DFT results

cesium tin cadmium telluride Cs2SnCd2Te4 (space group C2/m)
functional: r2SCAN+SOC
V/N: 38.9 Å³ per atom